With rev-vdW-DF2, we obtain for Si2H6(ads) → SiH3SiH2(ads) + H(ads) on TaSi2(10-12) (Si termination, F precoverage 15.7 nm⁻²) (1.53 nm² cell) (remark: the layer has a lower arrangement that the search missed; the surface itself rearranges; counts from the reactant's rearranged layer; the search may have missed a lower arrangement of the layer; may include a further rebuilding of the surface) a Si-H bond length in the transition state (breaking bond) of 2.11 Å, a ν‡ (magnitude of the imaginary frequency, fixed slab) of 627 cm⁻¹, a net atomic Bader charges summed over the adsorbate in the transition state of -0.15 e and a ZPE correction to the forward barrier of -0.05 eV.
With rev-vdW-DF2, we obtain for the reaction SiHCl3* → SiCl3* + H* on Co/Si-terminated CoSi(100) precovered with 1.9 (EtCp) per nm² (1.56 nm² cell) a Si-H bond length in the transition state (breaking bond) of 1.65 Å, a ν‡ (magnitude of the imaginary frequency, fixed slab) of 443 cm⁻¹, a net atomic Bader charges summed over the adsorbate in the transition state of -0.34 e and a ZPE correction to the forward barrier of -0.11 eV.
Calculations on SiH3Cl* scission to SiH2Cl* + H* over Ni-terminated δ-phase Ni2Si (100) (lattice axes b < a < c) carrying 2.9 preadsorbed PF3 per nm² (1.05 nm² cell) with rev-vdW-DF2 yield a Si-H bond length in the transition state (breaking bond) of 1.98 Å, a ν‡ (magnitude of the imaginary frequency, fixed slab) of 216 cm⁻¹, a net atomic Bader charges summed over the adsorbate in the transition state of 0.02 e and a ZPE correction to the forward barrier of -0.03 eV.
Calculations on the decomposition of surface-bound SiHBr3 to surface-bound SiBr3 and H on Si-terminated ZrSi2(021) (c < a < b) with rev-vdW-DF2 yield a Si-H bond length in the transition state (breaking bond) of 1.58 Å, a ν‡ (magnitude of the imaginary frequency, fixed slab) of 128 cm⁻¹, a net atomic Bader charges summed over the adsorbate in the transition state of -0.22 e and a ZPE correction to the forward barrier of -0.03 eV.
Calculations on the bond-breaking step SiH(CH3)3* → Si(CH3)3* + H* on fluorine-precovered ruthenium (0001), 11.8 F nm⁻² (1.02 nm² cell) with rev-vdW-DF2 (remark: the barrier may be too high, as the path starts above the reactants' lowest state) yield a Si-H bond length in the transition state (breaking bond) of 2.46 Å, a ν‡ (magnitude of the imaginary frequency, fixed slab) of 38 cm⁻¹, a net atomic Bader charges summed over the adsorbate in the transition state of 0.42 e and a ZPE correction to the forward barrier of -0.04 eV.
With rev-vdW-DF2, we obtain for bond scission in SiHF2* yielding SiF2* + H* on Si-terminated HfSi(210) (axes chosen so that b < c < a) a Si-H bond length in the transition state (breaking bond) of 2.04 Å, a ν‡ (magnitude of the imaginary frequency, fixed slab) of 726 cm⁻¹, a net atomic Bader charges summed over the adsorbate in the transition state of -0.74 e and a ZPE correction to the forward barrier of -0.09 eV.
Calculations on the reaction SiH3N(CH3)2* → SiH2N(CH3)2* + H* on Si-terminated MnP-type RhSi(011) (axes b < a < c) precovered with 10.1 F per nm² (1.58 nm² cell) with rev-vdW-DF2 (remark: the layer has a lower arrangement that the search missed; the surface itself rearranges; counts from the reactant's rearranged layer; may include a further rebuilding of the surface) yield a Si-H bond length in the transition state (breaking bond) of 1.87 Å, a ν‡ (magnitude of the imaginary frequency, fixed slab) of 283 cm⁻¹, a net atomic Bader charges summed over the adsorbate in the transition state of 0.46 e and a ZPE correction to the forward barrier of -0.03 eV.
With rev-vdW-DF2, we obtain for the reaction SiH2I2* → SiHI2* + H* on Ru/Si-terminated CsCl-type RuSi(110) precovered with 14.4 Si per nm² (0.97 nm² cell) (remark: the surface itself rearranges) a Si-H bond length in the transition state (breaking bond) of 1.68 Å, a ν‡ (magnitude of the imaginary frequency, fixed slab) of 147 cm⁻¹, a net atomic Bader charges summed over the adsorbate in the transition state of -0.38 e and a ZPE correction to the forward barrier of -0.09 eV.
With rev-vdW-DF2, we obtain for SiH3N(CH3)2(ads) → SiH2N(CH3)2(ads) + H(ads) on Si-terminated IrSi(011), axes b < a < c, at an Ir precoverage of 19.1 nm⁻² (1.57 nm² cell) (remark: the saddle is mainly another motion than the bond's breaking) a Si-H bond length in the transition state (breaking bond) of 1.52 Å, a ν‡ (magnitude of the imaginary frequency, fixed slab) of 63 cm⁻¹, a net atomic Bader charges summed over the adsorbate in the transition state of 0.25 e and a ZPE correction to the forward barrier of -0.03 eV.
With rev-vdW-DF2, we obtain for Si2H6* + F* → SiH3SiH2* + HF* at the Si-terminated (110) facet of Mo3Si with 14.8 F per nm² already preadsorbed (1.35 nm² cell) (remark: the layer has a lower arrangement that the search missed; the barrier may be too high, as the path starts above the reactants' lowest state; the surface itself rearranges; the layer rearranges into a higher form than its reference, and a lower one may exist; may include a further rebuilding of the surface) a Si-H bond length in the transition state (breaking bond) of 2.22 Å, a forming H-F bond distance at the TS of 1.11 Å, a ν‡ (magnitude of the imaginary frequency, fixed slab) of 622 cm⁻¹, a net atomic Bader charges summed over the adsorbate in the transition state of -0.28 e and a ZPE correction to the forward barrier of -0.06 eV.
With rev-vdW-DF2, we obtain for the reaction Si3H8* → SiH3SiHSiH3* + H* on Si-terminated tetragonal WSi2(112) precovered with 9.6 Si per nm² (1.24 nm² cell) a Si-H bond length in the transition state (breaking bond) of 1.66 Å, a ν‡ (magnitude of the imaginary frequency, fixed slab) of 118 cm⁻¹, a net atomic Bader charges summed over the adsorbate in the transition state of -0.21 e and a ZPE correction to the forward barrier of -0.06 eV.
Calculations on the loss of one H atom from adsorbed SiH3I to the Co/Si-terminated CoSi2(110) surface, leaving SiH2I* and H* with rev-vdW-DF2 (remark: it probably has a faster way to split) yield a Si-H bond length in the transition state (breaking bond) of 2.16 Å, a ν‡ (magnitude of the imaginary frequency, fixed slab) of 396 cm⁻¹, a net atomic Bader charges summed over the adsorbate in the transition state of -0.11 e and a ZPE correction to the forward barrier of -0.05 eV.
Calculations on the reaction SiH3CH3* → SiH2CH3* + H* on Si-terminated tetragonal MoSi2(112) precovered with 3.6 (Cp) per nm² (1.65 nm² cell) with rev-vdW-DF2 (remark: the layer rearranges into a higher form than its reference, and a lower one may exist; the search may have missed a lower arrangement of the layer) yield a Si-H bond length in the transition state (breaking bond) of 2.13 Å, a ν‡ (magnitude of the imaginary frequency, fixed slab) of 160 cm⁻¹, a net atomic Bader charges summed over the adsorbate in the transition state of -0.36 e and a ZPE correction to the forward barrier of -0.06 eV.